DFT results

BaIrIn4 (Pmma) | PBEsol | heat of formation -0.39 eV atom⁻¹